When cubic MnS [Fm3̄m, cubic] (under 2 GPa pressure) is calculated with DFT (r2SCAN) (remark: doubtful: it includes the strain energy of another functional's geometry), the enthalpy relative to the NiAs-type phase is -364.1 meV/atom.

When rutile HfO2 [P42/mnm] is calculated with DFT (PBEsol), the bulk elastic modulus is 227 GPa. Measurements on HfO2 (PbCl2 type, Pnma) find a bulk modulus of 340 GPa.

We ran rSCAN on cubic WSi₂ [Fm3̄m, cubic] (remark: doubtful: it includes the strain energy of another functional's geometry) and found that its energy per atom referenced to the P6222 structure is 815.5 meV/atom.

We ran rev-vdW-DF2 on orthorhombic Zr₂NbN₃ [Immm, orthorhombic] ((001) plane strained biaxially by +2.4%) and found that its N(E) within ~0.2 eV of E_F is 0.380 states/eV per atom.

When trigonal HfPd₄Te₅Se₅ [P3m1, trigonal] is calculated with vdW-DF-cx, the E_f is -0.37 eV per atom.

We ran MACE-MPA-0 (machine-learned potential) on cubic Li₃Au [Fm3̄m, cubic] and found that its frequency of the lowest Γ-point optical mode (negative values denote imaginary frequencies) is 156.6 cm^-1.

We ran DFT (PBE) on rhombohedral CuBiCl₄ [R3̄m, rhombohedral] and found that its effective mass of electrons is 1.01 m0.

We ran EAM (force field) on tetragonal PdNi₆Al [P4/mmm, tetragonal] ((001) plane strained biaxially by +1.6%) and found that its strain energy E_s is 2.364 meV/atom and its average in-plane stress (tensile positive) is 1.857 GPa.

When tetragonal Mn₂PtNi₅ [P4/mmm, tetragonal] is calculated with DFT (r2SCAN), the net magnetic moment μ is 1.37 Bohr magnetons per atom.

We ran SevenNet-l3i5 (machine-learned potential) on orthorhombic SnPbHf₂O₆ [Amm2, orthorhombic] and found that its frequency of the lowest Γ-point optical mode (negative values denote imaginary frequencies) is -103.8 cm^-1.

We ran PET-MAD-S 1.6 (machine-learned potential) on rhombohedral CdPbSSe [R3m, rhombohedral] and found that its frequency of the lowest Γ-point optical mode (negative values denote imaginary frequencies) is 57.30 cm^-1.

When orthorhombic Cd₂ZnSTe₂ [Imm2, orthorhombic] ((001) plane strained biaxially by -1%) is calculated with DFT-LDA, the strain energy E_s is 1.065 meV/atom and the average in-plane stress (tensile positive) is -0.573 GPa.